DFT results

compound; space group; method; result
Ti5VSe10; P-1; r²SCAN; states at the Fermi level 0.32 per eV per atom
monocarbonate AFm (Ca4Al2(CO3)(OH)12·5H2O); -; r2SCAN+rVV10; "gap slope with pressure 194 meV/GPa; calculated gap slope with log volume -8.76 eV; calculated least direct gap slope with log volume -8.65 eV; hydrostatic bulk modulus 45.2 GPa"
K2CaZrSe4; P2/m; r2SCAN+rVV10 shifted to the HSE06 gap; "refractive index at 589 nm (at 39° from c) 2.49; refractive index at 589 nm (along b) 2.78; refractive index at 589 nm (at 22° from a) 2.84"
Sr2Pd4As3P; P-4m2; r²SCAN; "mean Bader charge (Sr) 1.43 e; mean Bader charge (Pd) -0.35 e; mean Bader charge (As) -0.35 e; mean Bader charge (P) -0.43 e"
Sc3S4; C2/m; r²SCAN; "elastic constant (C11) 115 GPa; elastic constant (C12) 44.3 GPa; elastic constant (C13) 58.2 GPa; elastic constant (C22) 148 GPa; elastic constant (C23) 45.6 GPa; elastic constant (C33) 135 GPa"
C6H4CdN4S2; P21/m; r2SCAN+rVV10; "mean Bader basin volume (Cd) 15.6 Å³; mean Bader basin volume (C) 10.2 Å³; mean Bader basin volume (N) 17.1 Å³; mean Bader basin volume (H) 6.2 Å³; mean Bader basin volume (S) 29.7 Å³"
Ti6NbCo5; Immm; r²SCAN; "field gradient Vzz (Nb) 1.89 ×10²¹ V/m²; field gradient's asymmetry (Nb) 0.44; quadrupole coupling size (Nb) 14.7 MHz; highest NQR line (Nb) 2.40 MHz"
Fr2NaAcI6; Fm-3m; r2SCAN+SOC; "valence spin splitting 0.00 meV; valence spin splitting coefficient α 0.00 eV Å; conduction spin splitting 0.00 meV; conduction spin splitting coefficient α 0.00 eV Å"